{"compound": "NaICl2(10-10) slab", "space_group": "P6_3/mmc", "system": "11.4 Å film", "method": "LDA", "ionization potential (IP) [eV]": 6.20}
{"compound": "V2Cr2GaSe8(110) slab", "space_group": "Imm2", "system": "10.1 Å film", "method": "r²SCAN+rVV10", "ionization potential (IP) [eV]": 5.37}
{"compound": "Sn5SSe4(110) slab", "space_group": "C2/m", "system": "7.9 Å film", "method": "PBEsol", "ionization potential (IP) [eV]": 4.46}
{"compound": "CsK2CdF5(010) slab", "space_group": "Immm", "system": "9.6 Å film", "method": "LDA", "ionization potential (IP) [eV]": 6.67}
{"compound": "HfPt2Se3Te3", "space_group": "Cm", "system": "sheet, 2 layers", "method": "r2SCAN", "ionization potential (IP) [eV]": 4.80}
{"compound": "La3AuS6(110) slab", "space_group": "P-1", "system": "14.2 Å film", "method": "PBEsol", "remark": "doubtful: the cells may differ in a second way, such as a distortion that only some of them made, so their differences needn't come from the stated change", "ionization potential (IP) [eV]": 5.51}
{"compound": "CaBiBS4", "space_group": "C2/m", "system": "sheet, 1 layer", "method": "HISS+SOC", "ionization potential (IP) [eV]": 7.03}
{"compound": "SrAg2Te2(001) slab", "space_group": "C2/c", "system": "6.8 Å film", "method": "r2SCAN", "ionization potential (IP) [eV]": 4.87}
{"compound": "Sb4S3Te3", "space_group": "P2/m", "system": "2D slab, 1 layer", "method": "rVV10", "ionization potential (IP) [eV]": 5.23}
{"compound": "K2YO6I(110) slab", "space_group": "Fm-3m", "system": "8.7 Å film", "method": "HSE06", "ionization potential (IP) [eV]": 6.41}
{"compound": "HfSnSSe3", "system": "2D slab", "method": "r2SCAN", "ionization potential (IP) [eV]": 6.40}
{"compound": "CsPSSe2(110) slab", "space_group": "Immm", "system": "11.4 Å film", "method": "LDA", "ionization potential (IP) [eV]": 4.89}
{"compound": "SiGe(010) slab", "space_group": "Fmmm", "system": "14.3 Å film, hydrogen-capped", "method": "r2SCAN", "ionization potential (IP) [eV]": 4.41}
{"compound": "InSbTe3", "space_group": "Pnma", "system": "sheet, 1 layer", "method": "BEEF-vdW", "ionization potential (IP) [eV]": 5.07}
{"compound": "RbAu2PSe4", "space_group": "I222", "system": "(010) surface, 12.0 Å film", "method": "r²SCAN+D3(BJ)-ATM", "ionization potential (IP) [eV]": 5.31}
{"compound": "Hf2N2O(010) slab", "space_group": "P2_1/m", "system": "5.1 Å film", "method": "PBEsol", "ionization potential (IP) [eV]": 3.98}